At the r2SCAN on r2SCAN+rVV10 geometries level, a surface Ir atom (bonded to 9 Ir, and to Cl of the adsorbate; 1.2 Å below the adsorbate-free surface's top heavy atom) beside intact adsorbed MoOCl4 on Ir(111)-(2×2) with 0.25 ML of O in fcc sites (coverage 0.98 per nm²) (remark: at best metastable, as a reacted form is lower) shows a Bader charge of Ir (ground state) of 0.10 e and a Bader charge of Ir (with the core hole, counting its charge) of -0.07 e.

According to DFT-r2SCAN, an extra Ir atom in amorphous GeS2 (charge +1, mean over cells' lowest sites) (remark: a learned potential made the glass; the guest binds to a flaw of the glass in some cells) has a Bader charge of Ir of 0.04 e and a net spin moment of 0.0 μB.